| Crystal | Space group | Case | Method | Remark | Result |
|---|---|---|---|---|---|
| L12 TiCo3 | Pm-3m | -3.6% biaxial strain in the (111) plane, other dimensions held | MN15-L | doubtful | D(E) averaged from about 0.2 eV below to about 0.2 eV above EF 0.785 states/eV per atom; mean Fermi speed 3.057 10⁵ m/s; spin polarization near the Fermi level -87.67 %; maximum spin magnetic moment on a single atom 1.378 μ_B |
| Sr2NiCu | No. 160 | - | optB88-vdW | doubtful | mean Fermi speed 4.086 10⁵ m/s |
| Tl2BiAsTe4 | No. 10 | - | PET-OMat-S (machine-learned potential) | - | Hill shear modulus 12.79 GPa; Young's modulus E in the Hill approximation 33.26 GPa; ν (Hill average) 0.300; longitudinal wave velocity of the polycrystalline aggregate 2.470 km s⁻¹; polycrystalline shear wave velocity 1.320 km s⁻¹; Debye temperature (elastic) 135.5 K |
| aluminum diboride | No. 191 | uniaxial strain ∥ [0001]: -1% | hybrid DFT (HSE06) | - | calculated E_gap 0.0 eV |
| Mg4AgAl | No. 97 | - | DFT-LDA | - | calculated E_gap 0.0 eV |
| InAl5N4As2 | R3 | - | DFT-LDA | - | effective mass of electrons 0.21 m0 |
| NbVFe2Sb2 | No. 115 | - | r²SCAN+rVV10 | doubtful: it includes the strain energy of another functional's geometry | E_mix (ref. NbFeSb and VFeSb, both F-43m) 16.11 meV per atom |
| Mg2CdZnSe4 | P-4m2 | - | DFT (PBEsol) | - | average volume per atom 26 Å³ per atom |